{"compound": "LiCuAl", "space_group": "P-3m1", "system": "(10-10) surface", "method": "r2SCAN meta-GGA", "vacuum work function [eV]": 3.02}
{"compound": "Mo3N4", "space_group": "R-3m", "system": "(0001) surface", "method": "r2SCAN+rVV10", "vacuum work function [eV]": 7.34}
{"compound": "Co9Ga8Sn2", "space_group": "P4/mmm", "system": "(001) surface", "method": "r2SCAN meta-GGA", "vacuum work function [eV]": 4.78}
{"compound": "Ta6Ni16Ge3Si4", "space_group": "I4/mmm", "system": "(110) surface, ISPIN = 1", "method": "r2SCAN meta-GGA", "vacuum work function [eV]": 4.84}
{"compound": "MoTe", "space_group": "P63/m", "system": "(14-50) surface", "method": "DFT-LDA", "vacuum work function [eV]": 5.03}
{"compound": "Ti2IrBe", "space_group": "Fm-3m", "system": "(331) surface", "method": "r2SCAN meta-GGA", "vacuum work function [eV]": 3.83}
{"compound": "La7Rh6", "space_group": "P63/m", "system": "(11-20) surface", "method": "r2SCAN meta-GGA", "vacuum work function [eV]": 2.54}
{"compound": "La2SnO", "space_group": "Cmcm", "system": "(130) surface", "method": "r2SCAN meta-GGA", "vacuum work function [eV]": 3.39}
{"compound": "Pd5ZnAl5", "space_group": "P3m1", "system": "(11-20) surface", "method": "r2SCAN meta-GGA", "vacuum work function [eV]": 4.77}
{"compound": "Rb3Sc8S12", "space_group": "C2/m", "system": "(13-3) surface", "method": "r2SCAN+rVV10", "vacuum work function [eV]": 2.81}
{"compound": "MnCoC", "space_group": "P21/c", "system": "(31-1) surface", "method": "r2SCAN meta-GGA", "vacuum work function [eV]": 4.25}
{"compound": "delta′-Ti2N", "space_group": "I41/amd", "system": "(101) surface", "method": "r2SCAN meta-GGA", "vacuum work function [eV]": 2.85}
{"compound": "RbNb2O4", "space_group": "Amm2", "system": "(100) surface", "method": "r2SCAN meta-GGA", "vacuum work function [eV]": 2.33}
{"compound": "La2PdGe", "space_group": "P21/m", "system": "(20-1) surface", "method": "r2SCAN meta-GGA", "vacuum work function [eV]": 2.57}
{"compound": "ScFeRh2", "space_group": "Fm-3m", "system": "(110) surface", "method": "r2SCAN meta-GGA", "vacuum work function [eV]": 4.19}
{"compound": "FeCo2Pd3", "space_group": "P4/mmm", "system": "(103) surface", "method": "r2SCAN meta-GGA", "vacuum work function [eV]": 4.81}
{"compound": "Sc3RuBr4", "space_group": "Pnma", "system": "(101) surface", "method": "r2SCAN meta-GGA", "vacuum work function [eV]": 4.33}
{"compound": "Fe4CoGa2", "space_group": "R-3m", "system": "(11-20) surface", "method": "r2SCAN meta-GGA", "vacuum work function [eV]": 4.67}
{"compound": "LaC7", "space_group": "C2/m", "system": "(001) surface", "method": "r2SCAN+D4", "vacuum work function [eV]": 3.50}
{"compound": "CrFe2", "space_group": "P-3m1", "system": "(10-12) surface", "method": "r2SCAN meta-GGA", "vacuum work function [eV]": 4.34}
{"compound": "Tb3Ni4P4", "space_group": "Immm", "system": "(114) surface, no spin", "method": "r2SCAN meta-GGA", "vacuum work function [eV]": 3.66}
{"compound": "Mg2HfN3", "space_group": "C2/m", "system": "(10-1) surface", "method": "r2SCAN meta-GGA", "vacuum work function [eV]": 4.69}
{"compound": "Hf2OsSi2", "space_group": "P4/mbm", "system": "(100) surface", "method": "r2SCAN meta-GGA", "vacuum work function [eV]": 4.19}
{"compound": "Nb2S3", "space_group": "P-31m", "system": "(0001) surface", "method": "r2SCAN meta-GGA", "vacuum work function [eV]": 6.09}
{"compound": "Y3Pt4Al7", "space_group": "C2/m", "system": "(001) surface", "method": "r2SCAN meta-GGA", "vacuum work function [eV]": 4.11}
{"compound": "Ho3Pt2", "space_group": "P4/mbm", "system": "(201) surface", "method": "r2SCAN meta-GGA", "vacuum work function [eV]": 3.27}
{"compound": "Pr2Ru3Ge5", "space_group": "P4/mnc", "system": "(111) surface", "method": "r2SCAN meta-GGA", "vacuum work function [eV]": 3.97}
{"compound": "TaNiP", "space_group": "Pnma", "system": "(112) surface, ISPIN = 1", "method": "DFT (PBEsol)", "vacuum work function [eV]": 4.67}
{"compound": "LaNi2Ru3", "space_group": "P6/mmm", "system": "(30-31) surface", "method": "r2SCAN meta-GGA", "vacuum work function [eV]": 3.79}
{"compound": "ZrZnGe", "space_group": "Pnma", "system": "(013) surface", "method": "r2SCAN meta-GGA", "vacuum work function [eV]": 4.13}
{"compound": "Rh2TiSn", "space_group": "I4/mmm", "system": "(112) surface", "method": "DFT (PBEsol)", "vacuum work function [eV]": 4.33}
{"compound": "Ti2WNi", "space_group": "Fm-3m", "system": "(311) surface, ISPIN = 1", "method": "r2SCAN meta-GGA", "vacuum work function [eV]": 3.56}